Q: What does r2SCAN+U give for tetragonal barium gadolinium cobalt oxide BaGdCo2O5 (P4/mmm)?
A: The site moments (Gd) is 6.89 μB.

Q: What does r2SCAN+rVV10 give for monoclinic CrSSe (P2_1/m)?
A: The site moments (Cr) is 2.47 μB, the site moments (Se) is -0.22 μB and the site moments (S) is -0.18 μB.